We ran scalar-relativistic PBE0 on a pair of neutral Li and I atoms in vacuum (lowest electronic state found, relative to the separate atoms) (remark: not checked against measurements) and found that its energy relative to the separated atoms at R = 1.4 Å is 7.582 eV, its energy relative to the separated atoms at R = 1.5 Å is 4.149 eV, its energy relative to the separated atoms at R = 1.6 Å is 1.627 eV, its energy relative to the separated atoms at R = 1.8 Å is -1.484 eV and its energy relative to the separated atoms at R = 2 Å is -2.975 eV.
We ran scalar-relativistic ωB97M-V on a pair of neutral O and Ar atoms in vacuum (lowest electronic state found, relative to the separate atoms) (remark: not checked against measurements) and found that its energy relative to the separated atoms at R = 0.8 Å is 73.82 eV, its energy relative to the separated atoms at R = 0.9 Å is 41.43 eV, its energy relative to the separated atoms at R = 1 Å is 23.38 eV, its energy relative to the separated atoms at R = 1.1 Å is 13.34 eV, its energy relative to the separated atoms at R = 1.2 Å is 7.780 eV and its energy relative to the separated atoms at R = 1.3 Å is 4.742 eV.
We ran scalar-relativistic CCSD(T) on an isolated pair of neutral Na and Te atoms (lowest electronic state found, relative to the separate atoms) (remark: not checked against measurements) and found that its energy relative to the separated atoms at R = 2.2 Å is -0.658 eV and its energy relative to the separated atoms at R = 2.4 Å is -1.594 eV.
We ran scalar-relativistic ωB97M-V on a pair of neutral He and Be atoms in vacuum (lowest electronic state found, relative to the separate atoms) (remark: not checked against measurements) and found that its energy relative to the separated atoms at R = 0.25 Å is 181.2 eV, its energy relative to the separated atoms at R = 0.3 Å is 131.4 eV, its energy relative to the separated atoms at R = 0.35 Å is 97.40 eV, its energy relative to the separated atoms at R = 0.4 Å is 73.06 eV, its energy relative to the separated atoms at R = 0.45 Å is 55.26 eV and its energy relative to the separated atoms at R = 0.5 Å is 42.07 eV.
We ran scalar-relativistic ωB97M-V on an isolated pair of neutral Fe and Hf atoms (lowest electronic state found, relative to the separate atoms) (remark: not checked against measurements) and found that its energy relative to the separated atoms at R = 0.7 Å is 664.0 eV, its energy relative to the separated atoms at R = 0.8 Å is 365.3 eV and its energy relative to the separated atoms at R = 0.9 Å is 206.3 eV.
When a pair of neutral Ta and Pt atoms in vacuum (lowest electronic state found, relative to the separate atoms) is calculated with scalar-relativistic r²SCAN (remark: not checked against measurements), the energy relative to the separated atoms at R = 1 Å is 288.6 eV.
We ran scalar-relativistic Hartree-Fock on a pair of neutral Xe and Tl atoms in vacuum (lowest electronic state found, relative to the separate atoms) (remark: not checked against measurements; lacks spin-orbit coupling, which matters here) and found that its energy relative to the separated atoms at R = 3.25 Å is 0.318 eV and its energy relative to the separated atoms at R = 3.5 Å is 0.155 eV.
When a pair of neutral Se and Cs atoms in vacuum (lowest electronic state found, relative to the separate atoms) is calculated with scalar-relativistic Hartree-Fock (remark: not checked against measurements), the energy relative to the separated atoms at R = 2.2 Å is 2.551 eV, the energy relative to the separated atoms at R = 2.4 Å is 0.482 eV and the energy relative to the separated atoms at R = 2.6 Å is -0.640 eV.
We ran scalar-relativistic r²SCAN on a pair of neutral Ni and Y atoms in vacuum (lowest electronic state found, relative to the separate atoms) (remark: not checked against measurements) and found that its energy relative to the separated atoms at R = 0.6 Å is 979.3 eV, its energy relative to the separated atoms at R = 0.7 Å is 537.8 eV, its energy relative to the separated atoms at R = 0.8 Å is 298.7 eV, its energy relative to the separated atoms at R = 0.9 Å is 172.6 eV, its energy relative to the separated atoms at R = 1 Å is 102.6 eV and its energy relative to the separated atoms at R = 1.1 Å is 61.54 eV.
We ran scalar-relativistic CCSD(T) on a pair of neutral P and Kr atoms in vacuum (lowest electronic state found, relative to the separate atoms) (remark: not checked against measurements) and found that its energy relative to the separated atoms at R = 3 Å is 0.287 eV, its energy relative to the separated atoms at R = 3.25 Å is 0.119 eV and its energy relative to the separated atoms at R = 3.5 Å is 0.041 eV.
When a pair of neutral H and K atoms in vacuum (lowest electronic state found, relative to the separate atoms) is calculated with scalar-relativistic MP2 (remark: not checked against measurements; less sure, as one determinant describes the pair poorly), the energy relative to the separated atoms at R = 0.25 Å is 335.7 eV.
When a pair of neutral Ti and Hg atoms in vacuum (lowest electronic state found, relative to the separate atoms) is calculated with scalar-relativistic PBE0 (remark: not checked against measurements), the energy relative to the separated atoms at R = 0.7 Å is 738.6 eV, the energy relative to the separated atoms at R = 0.8 Å is 436.0 eV, the energy relative to the separated atoms at R = 0.9 Å is 268.0 eV, the energy relative to the separated atoms at R = 1 Å is 170.1 eV, the energy relative to the separated atoms at R = 1.1 Å is 110.4 eV and the energy relative to the separated atoms at R = 1.2 Å is 72.89 eV.
When a pair of neutral Ni and Xe atoms in vacuum (lowest electronic state found, relative to the separate atoms) is calculated with scalar-relativistic LDA (remark: not checked against measurements), the energy relative to the separated atoms at R = 0.3 Å is 9188.6 eV, the energy relative to the separated atoms at R = 0.35 Å is 6170.4 eV, the energy relative to the separated atoms at R = 0.4 Å is 4331.7 eV, the energy relative to the separated atoms at R = 0.45 Å is 3077.5 eV, the energy relative to the separated atoms at R = 0.5 Å is 2191.8 eV and the energy relative to the separated atoms at R = 0.6 Å is 1188.6 eV.
When a pair of neutral Sc and Sb atoms in vacuum (lowest electronic state found, relative to the separate atoms) is calculated with scalar-relativistic MP2 (remark: not checked against measurements), the energy relative to the separated atoms at R = 2 Å is 0.887 eV, the energy relative to the separated atoms at R = 2.2 Å is -1.299 eV and the energy relative to the separated atoms at R = 2.4 Å is -2.003 eV.
We ran scalar-relativistic Hartree-Fock on a pair of neutral In and Hf atoms in vacuum (lowest electronic state found, relative to the separate atoms) (remark: not checked against measurements) and found that its energy relative to the separated atoms at R = 0.9 Å is 422.4 eV and its energy relative to the separated atoms at R = 1 Å is 265.7 eV.
When a pair of neutral Rb and Tl atoms in vacuum (lowest electronic state found, relative to the separate atoms) is calculated with scalar-relativistic MP2 (remark: not checked against measurements), the energy relative to the separated atoms at R = 0.45 Å is 4963.6 eV, the energy relative to the separated atoms at R = 0.5 Å is 3533.5 eV, the energy relative to the separated atoms at R = 0.6 Å is 1922.1 eV, the energy relative to the separated atoms at R = 0.7 Å is 1130.6 eV, the energy relative to the separated atoms at R = 0.8 Å is 689.0 eV and the energy relative to the separated atoms at R = 0.9 Å is 426.4 eV.